Calculated properties

Within HSE06, tetragonal Ba6Bi3Se2 [I4/mmm, tetragonal] is found to have a cell volume per atom of 46.6 Å3/atom. Within PBEsol, orthorhombic Co2Fe3Pd2 [Imm2, orthorhombic] is found to have a theoretical density of 9.682 g/cm³, an average nearest-neighbor distance of 2.482 angstrom, a lattice parameter a of 2.630 angstrom, a lattice parameter b of 3.451 angstrom, a lattice constant c of 18.83 angstrom and an average distance from the Pd site to its 8 nearest neighbors of 2.604 angstrom. Within r²SCAN+D3(BJ), trigonal Br6Ca2Pb [P-31m, trigonal] is found to have a cell volume per atom of 33.5 Å3/atom. tetragonal Mg2Y3 [P4/mmm, tetragonal] (under 4.5 GPa pressure) was studied in optPBE-vdW, where its optical reflectivity at a wavelength of 589 nm equals 56.41 %, its RI at 589 nm equals 2.852, its optical extinction coefficient at a wavelength of 589 nm equals 3.367 and its optical extinction coefficient at a wavelength of 193 nm equals 1.868. Within BEEF-vdW, cubic Be4FeGe [F-43m, cubic] is found to have a G_VRH of 75.86 GPa, a VRH Young's modulus of 193.5 GPa, a stiffness matrix element C11 of 322.1 GPa, a stiffness matrix element C12 of 54.40 GPa, a stiffness matrix element C44 of 50.88 GPa and a Poisson's ratio (Voigt–Reuss–Hill average) of 0.276. trigonal Cs2F6Tc [P-3m1, trigonal] was studied in TASK, where its theoretical electronic band gap equals 0.00 eV. trigonal Bi2CN2O2 [P-3m1, trigonal] (biaxial ε∥ = +2.4%, (10-10) plane) was studied in r2SCAN, where its cell volume per atom equals 16.0 Å3/atom. Within r²SCAN+rVV10, rhombohedral AlHfMgO6Sc [R3, rhombohedral] (with the lattice vectors of MgAlGaHfO6) is found to have a hole conductivity effective mass (directional harmonic mean) of 1.216 m_0.